Compound & Case & Theory & Remark & Total energy difference with respect to the polar Pca2_1 polymorph [meV per formula unit] \\
\hline
P21/c ZrO2 with 18.8% of the cations replaced by Gd, charge-balanced by O vacancies at 4.69% site concentration & fully relaxed, single Zr26Gd6O61 SQS & DFT-LDA & not checked against measurements; the polar phase is strongly distorted; a more distorted form of the stress-free polar phase is lower & 0.1 \\
tetragonal (P42/nmc) HfO2 with Y on 3.12% of the cation sites, Sc on 3.12% of the cation sites and compensating vacancies on 1.56% of the O sites & stress-free, one quasi-random Hf30YScO63 cell & GGA-PBEsol & the same calculation in r2SCAN+rVV10 missed its lab check; the tetragonal cell is distorted, and is tetragonal only on average & 36.2 \\
Ta-doped monoclinic ZrO2 (P21/c) with 12.5% of cation sites doped and charge-compensating cation vacancies on 3.12% of cation sites & fully relaxed, single Zr27Ta4O64 SQS & GGA-PBEsol & not checked against measurements & -53.6 \\
antipolar orthorhombic (Pbca) ZrO2 doped with 18.8 cat.% Sb, charge-compensated by oxygen vacancies on 4.69% of the O sites & fully relaxed, single Zr26Sb6O61 SQS & r²SCAN & not checked against measurements; a more distorted form of the stress-free antipolar phase is lower & 29.9 \\
t-phase HfO2 (P42/nmc) with 18.8% Ga (cation-site basis) and 4.69% compensating O vacancies (O-site basis) & fully relaxed, single Hf26Ga6O61 SQS & HSE06 on r2SCAN+rVV10 geometries & the same calculation in r2SCAN+rVV10 missed its lab check; the tetragonal cell is distorted, and is tetragonal only on average & -50.3 \\
orthorhombic antipolar polymorph of ZrO2 with Pbca symmetry & variable-cell relaxation to zero stress & r2SCAN+rVV10 & not checked against measurements & -13.8 \\
Hf0.5Zr0.5O2:N in the monoclinic P21/c phase, N on 3.12% of the anion sublattice, compensating V_O on 1.56% of sites & fully relaxed, single Hf16Zr16O61N2 SQS & DFT-LDA & not checked against measurements & -52.7 \\
vacancy-compensated antipolar Pbca-HfO2 (3.12 cation% La, 3.12 cation% Sc, 1.56% of O sites vacant) & fully relaxed, single Hf30LaScO63 SQS & DFT-LDA & not checked against measurements & -17.0 \\